Calculations on an O atom (neighbours Ga at 1.82 Å (which has 4 O), Ga at 1.88 Å (4 O), In at 2.28 Å (6 O); 2.59 Å from the defect) at an O vacancy (charge 0; the missing O was bonded to 2 In and 1 Ga; nearest metals In at 1.7 Å, In at 2.1 Å, Ga at 2.4 Å, Ga at 3.1 Å and Ga at 3.4 Å) in amorphous phase of InGaZnO4 (270 K/ps quench) with HSE06 ΔSCF on r2SCAN geometries (remark: not checked against measurements; a learned potential made the glass; the structure isn't a minimum in HSE06) yield a ΔEB(O 1s) with respect to the pristine-film O average of 0.70 eV.